Computed values

We ran r²SCAN+rVV10 on the P2₁/m HfSe₃(001)/Pnma CaSc₂O₄(001) interface and found that its work of separation (WoS) is 0.423 J/m^2, its smallest cross-interface atomic separation is 2.78 Å and its interface dipole Δ is -0.208 eV.